Simulation summary

LDA gives a (010)-oriented Mn₂Pt₃Ti surface [#65] (5.9 Å thin film) (remark: not the ground state) a work function of 4.63 eV.
PBEsol predicts that CdMg₂Te₅Zn₂ [#119] (remark: without LO-TO splitting) has a top optical phonon of 293 cm⁻¹.
r2SCAN+SOC gives As₄In₅Sb [#44] (remark: doubtful: the gap is so narrow that the bands may be crossed or inverted) a theoretical smallest direct gap of 0.078 eV.
r2SCAN gives a neutral C interstitial defect in AgAuPd₂Sn₄ [#164] (cell size N_atoms = 32) a density of states within about 0.4 eV of the Fermi level of 0.366 states/eV per atom.
PBEsol gives a Bi-on-Mg substitution in CuMgS₄Sn [#74] (substitution level 1/4) a substitution energy of 1.43 eV.
r2SCAN predicts that a neutral Se vacancy (site 2 of 3) in Pb₇Se₆Te [#2] (cell size N_atoms = 28) has a mean outward shift of the defect site's first shell of neighbours of -0.098 Å and a largest shift of a host atom of 0.369 Å.
r2SCAN predicts that a neutral B interstitial defect in Al₃Zn₂ [#164] (35-atom supercell, Al-rich conditions) has a defect formation energy of 0.59 eV.
PBEsol gives Ge₆Y₅ [#65] an energy of formation of -0.87 eV per atom.
r2SCAN predicts that a neutral Pt vacancy (site 5 of 5) in AgAl₇Pt₅Ru₂ [#8] (cell size N_atoms = 45) has a density of states within about 0.4 eV of the Fermi level of 0.448 states/eV per atom.
optB88-vdW gives A15 Nb₃Sb (remark: doubtful: the average over energy may be far from the value at the Fermi level itself, and can even change the other way) a density of states within about 0.4 eV of the Fermi level of 0.768 states/eV per atom.
HSE06 predicts that a Pd-on-Co substitution in L12 Co₃V (substitution level 1/24) has a substitution energy of -0.02 eV.
SG4 predicts that AlIn₅P₄Sb₂ [#6] has an energy of formation of -0.09 eV per atom.